Computed values

When I-4 Zr3Te(100) on C2/c Ba2ZnO3(001) is calculated with r2SCAN+rVV10, the minimum distance across the interface d_min is 2.02 Å and the interface dipole barrier is 2.10 eV. When R-3m PdCoO2(01-12) on F-43m AlAs(110) is calculated with r2SCAN+rVV10, the minimum distance across the interface d_min is 1.81 Å and the interface dipole barrier is 0.334 eV. We ran r2SCAN+rVV10 on monoclinic MoO2 (100) on top of cubic ZnGa2O4 (111) and found that its minimum distance across the interface d_min is 1.82 Å and its interface dipole barrier is 0.0833 eV. When trigonal Ta2N (0001) on top of cubic Rb2S (111) is calculated with r2SCAN+rVV10, the minimum distance across the interface d_min is 2.52 Å and the interface dipole barrier is 4.21 eV. We ran r2SCAN+rVV10 on Fm-3m Al(111) on P-3m1 BaMg2Sb2(0001) and found that its minimum distance across the interface d_min is 2.77 Å and its interface dipole barrier is 0.700 eV. We ran r2SCAN+rVV10 on orthorhombic YGe3 (010) on top of cubic GaAs (100), coincidence cell 2 and found that its minimum distance across the interface d_min is 2.55 Å and its interface dipole barrier is -1.55 eV. We ran r2SCAN+rVV10 on cubic Al (111) on top of orthorhombic RuGa2 (010) and found that its minimum distance across the interface d_min is 2.47 Å and its interface dipole barrier is -0.447 eV. We ran r2SCAN+rVV10 on tetragonal NbRu (101) on top of cubic YNiSb (110) and found that its minimum distance across the interface d_min is 2.47 Å and its interface dipole barrier is 1.06 eV. When P42/mnm TaO2(100) on P63/mmc MoS2(0001) is calculated with r2SCAN+rVV10, the minimum distance across the interface d_min is 3.05 Å and the interface dipole barrier is 0.297 eV. We ran r2SCAN+rVV10 on cubic Cu (111) on top of rhombohedral Ag3AsS3 (11-20) and found that its minimum distance across the interface d_min is 2.31 Å and its interface dipole barrier is 0.392 eV. We ran r2SCAN+rVV10 on hexagonal Dy (10-10) on top of cubic ZnSe (110), coincidence cell 2 and found that its minimum distance across the interface d_min is 2.70 Å and its interface dipole barrier is -1.04 eV. We ran r2SCAN+rVV10 on Pm-3n Nb3Sn(110) on Pnnm FeP2(010) and found that its minimum distance across the interface d_min is 2.32 Å and its interface dipole barrier is -1.49 eV. We ran r2SCAN+rVV10 on trigonal Ti2O (0001) on top of SiO2 (001) [P4_12_12], coincidence cell 4 and found that its minimum distance across the interface d_min is 2.00 Å. We ran r2SCAN+rVV10 on R-3m Y2C(0001) on P63/mmc BaAgSb(0001) and found that its minimum distance across the interface d_min is 4.02 Å and its interface dipole barrier is 2.43 eV. We ran r2SCAN+rVV10 on tetragonal YB4 (110) on top of orthorhombic Ta3N5 (001) and found that its minimum distance across the interface d_min is 1.51 Å and its interface dipole barrier is -0.416 eV. We ran r2SCAN+rVV10 on Fm-3m Pt(110) on Pm-3m Rb3AuO(110) and found that its minimum distance across the interface d_min is 1.91 Å and its interface dipole barrier is 4.24 eV.